Computed values

Formula, Case, Method, Separation between the boron atom and each of its 6 nearest magnesium atoms [Å], B–Mg stretching force constant for the 6 nearest Mg neighbors [eV/Å²]
rock-salt magnesium monoxide, "B replacing O, neutral, 3 unpaired electrons", HSE, 2.21, 5.4